ZrMoSeTe3 (P3m1), neutral Zr vacancy, 24-atom cell by optB86b-vdW → density of states within about 0.4 eV of the Fermi energy 0.199 states/eV per atom
TiAuZn2 (F-43m) by DFT (LDA) → density of states within about 0.2 eV of the Fermi energy 0.513 states/eV per atom, average electron speed at the Fermi level 3.926 10⁵ m/s